Simulation summary

When cubic Ba₃SnO(100) on top of cubic calcium oxide (100) is calculated with r²SCAN+rVV10 with HSE06 band edges (remark: this method failed a lab check: a barrier's change between two metals on one substrate), the n-type Schottky barrier height is 2.46 eV and the p-type Schottky barrier height is 2.85 eV.
When fcc platinum(100) deposited on tetragonal BaAl₂Te₄(100) is calculated with r²SCAN+rVV10, the shortest interatomic distance across the interface is 2.40 angstrom and the interfacial dipole is 1.13 eV.
When double-layer CaPSe₃ is calculated with r²SCAN+rVV10 (remark: this method failed a lab check: work of separation), the work of separation W_sep is 0.218 J m-2.
We ran r²SCAN+rVV10 on trigonal hafnium ditelluride (0001) deposited on cubic lithium telluride (111) (remark: this method failed a lab check: work of separation) and found that its W_sep is 0.264 J m-2.